DFT results

PBEsol predicts that InScO₃ in R3c, no. 161 ((101̄0)-plane biaxial strain: +1.5%, cell clamped out of plane) has a conduction-band effective mass of 0.38 m0. LDA gives Cs2LiIrC6N6 in Fm-3m (+1.2% biaxial strain in the (001) plane) a conduction-band effective mass of 1.46 m0. PBEsol gives ordered In₀.₅Ga₀.₂₅Al₀.₂₅N in I4̄, no. 82 a conduction-band effective mass of 0.12 m0. SCAN predicts that YAgSTe in R3m, no. 160 has a conduction-band effective mass of 0.98 m0. PBE+D3(BJ) gives ordered In₀.₅Ga₀.₅S₀.₂₅Se₀.₇₅ in P3m1, no. 156 a conduction-band effective mass of 0.10 m0. PBE predicts that ordered Sn₀.₂₅Ge₀.₇₅Se₀.₂₅Te₀.₇₅ in Cm, no. 8 ((001)-plane biaxial strain: +1%) (remark: doubtful) has a conduction-band effective mass of 0.23 m0. PBE gives InYGeSiO₇ in P1, no. 1 ((001)-plane biaxial strain: +1%) a conduction-band effective mass of 0.40 m0. PBE predicts that Na₃H₆NbO₇ in R3, no. 146 (at the lattice parameters of Na₃H₆VO₇) has a conduction-band effective mass of 0.62 m0. GLLB-SC predicts that ordered BeZnSe₀.₅S₀.₅Te in P3m1, no. 156 (remark: doubtful) has a conduction-band effective mass of 0.59 m0. r²SCAN+D3(BJ) gives wurtzite AlN in P6₃mc, no. 186 a conduction-band effective mass of 0.31 m0. r²SCAN+rVV10 predicts that open-framework Si (Si24) in Cmcm, no. 63 ((100)-plane biaxial strain: +1.5%) (remark: doubtful) has a conduction-band effective mass of 0.28 m0. In the lab, unstrained Si (phase not stated) shows an electron mass of 0.19 m_e (lowest value of the anisotropic mass). PBE gives ordered Mg₁.₅Zn₀.₅SiO₄ in R3̄m, no. 166 ((0001)-plane biaxial strain: +1.6%) a conduction-band effective mass of 0.34 m0. r²SCAN gives ordered Mg₀.₅Zn₀.₅O in Cm, no. 8 (uniaxial strain ∥ [010]: +2.4%, transverse dimensions constant) a conduction-band effective mass of 0.29 m0. PBEsol gives Ga5ScN6 in R3 a conduction-band effective mass of 0.21 m0. r²SCAN gives Al5P2As3 in R3m (+1% biaxial strain in the (0001) plane, other dimensions held) a conduction-band effective mass of 0.33 m0. PBE gives ZnHg₂S₃ in C2, no. 5 a conduction-band effective mass of 0.47 m0.